Calculated properties

Formula & System & Method & Remark & Average ion-clamped dielectric constant ε_∞ \\
\hline
HfO₂ in the tetragonal P42/nmc phase with 18.8% tin substitution on the cation sublattice & stress-free, one quasi-random Hf26Sn6O64 cell & GGA-PBEsol & not checked against measurements; the tetragonal cell is distorted, and is tetragonal only on average & 5.09 \\
polar o-phase of Hf₀.₂₅Zr₀.₇₅O₂ (Pca2₁) & stress-free, one quasi-random Zr24Hf8O64 cell & r²SCAN & not checked against measurements & 4.96 \\